Calculated properties

amorphous Si58N42 at 2.717 g/cm³ was studied in DFT-r2SCAN (remark: a learned potential made the glass), where its static relative permittivity equals 11.1. non-crystalline Sb51Te49 was studied in r2SCAN with HSE06's shift (remark: a learned potential made the glass; this method failed a lab check: Tauc gap, between like materials), where its theoretical Tauc gap equals 0.545 eV. amorphous Si80B20 oxynitride with 11% N was studied in DFT-r2SCAN (remark: a learned potential made the glass), where its static relative permittivity equals 3.94. non-crystalline (B2O3)0.347(Y2O3)0.266(SiO2)0.387 was studied in r2SCAN+rVV10 (remark: a learned potential made the glass), where its dens. equals 3.388 g/cc, its Young's modulus equals 73.5 GPa, its average cation coordination number equals 4.58, its mean bond length ⟨d⟩ equals 1.912 Å and its formation energy E_f equals -3.11 eV atom⁻¹. Within r2SCAN with HSE06's shift, amorphous Si65Al18Ca17 oxide (remark: a learned potential made the glass) is found to have a theoretical Tauc gap of 6.87 eV and a n (λ = 633 nm) of 1.543. non-crystalline Ge31Te69 was studied in r2SCAN+rVV10 (remark: a learned potential made the glass), where its dens. equals 5.396 g/cc, its Young's modulus equals 20.8 GPa, its mean coordination number ⟨r⟩ equals 2.67, its mean bond length ⟨d⟩ equals 2.676 Å and its formation energy E_f equals 0.0605 eV atom⁻¹. non-crystalline (SiO2)0.824(Al2O3)0.176 was studied in r2SCAN with HSE06's shift (remark: a learned potential made the glass), where its theoretical Tauc gap equals 6.64 eV and its n (λ = 633 nm) equals 1.517. non-crystalline Si0.8B0.2O0.422N0.985 was studied in r2SCAN with HSE06's shift (remark: a learned potential made the glass), where its theoretical Tauc gap equals 4.62 eV and its n (λ = 633 nm) equals 1.880. non-crystalline (SiO2)0.817(P2O5)0.124(Al2O3)0.059 was studied in r2SCAN with HSE06's shift (remark: a learned potential made the glass), where its theoretical Tauc gap equals 7.43 eV and its n (λ = 633 nm) equals 1.486. non-crystalline (Ta2O5)0.381(HfO2)0.413(La2O3)0.119(Nb2O5)0.087 was studied in r2SCAN+rVV10 (remark: a learned potential made the glass), where its dens. equals 7.596 g/cc, its Young's modulus equals 100 GPa, its average cation coordination number equals 6.20, its mean bond length ⟨d⟩ equals 2.113 Å and its formation energy E_f equals -3.30 eV atom⁻¹. Within r2SCAN with HSE06's shift, non-crystalline (TiO2)0.592(Nb2O5)0.225(Bi2O3)0.183 (remark: a learned potential made the glass) is found to have a theoretical Tauc gap of 3.79 eV and a n (λ = 633 nm) of 2.370. Within r2SCAN+rVV10, amorphous Ge35Sb15Te50 (remark: a learned potential made the glass) is found to have a dens. of 5.632 g/cc, a Young's modulus of 25.6 GPa, a mean coordination number ⟨r⟩ of 2.90, a mean bond length ⟨d⟩ of 2.757 Å and a formation energy E_f of 0.0553 eV atom⁻¹.